Task: estimate the DFT (r2SCAN) result for MgLaIr2Ge2 (space group P-3m1).
Answer: electronic DOS in a window of about ±0.2 eV centered on the Fermi energy 0.644 states/eV per atom

Task: estimate the DFT (r2SCAN) result for a film, in (10-10) orientation, of AuGa intermetallic (≈10 Å thick, Ga → Pb substitution at the outermost Ga sites) (remark: doubtful).
Answer: electronic DOS in a window of about ±0.2 eV centered on the Fermi energy 0.388 states/eV per atom

Q: What does DFT (PBEsol) give for a (11-20)-oriented surface of Ba2SrAg intermetallic (space group R3m) (6.8 Å thin film)?
A: The electronic DOS in a window of about ±0.2 eV centered on the Fermi energy is 1.369 states/eV per atom.

Task: estimate the r²SCAN+D3(BJ)-ATM result for the hafnium zirconium vanadium sulfide HfZrVS6 (space group Cm).
Answer: electronic DOS in a window of about ±0.2 eV centered on the Fermi energy 0.139 states/eV per atom, near-E_F spin polarization 89.78 % and maximum site-projected spin moment 1.094 Bohr magnetons